DFT results

Q: What does one-shot HSE06 on r2SCAN+rVV10 orbitals and geometries give for a self-supporting (101)-cut sheet of tetragonal anatase (I41/amd) TiO2 made up of 6 layers of cations (2×1 cell, bare faces, 1 tantalum in place of titanium and 1 nitrogen in place of oxygen per 39 Å² cell, dopants in the first cation layer from the surface) (remark: the same calculation in r2SCAN+rVV10 missed its lab check)?
A: The energy of segregation from the centre of the film (negative if favourable) is -0.322 eV per Ta.